Simulation summary

Task: estimate the BLYP result for VRuRhZn [F-43m].
Answer: calculated energy gap 0.00 eV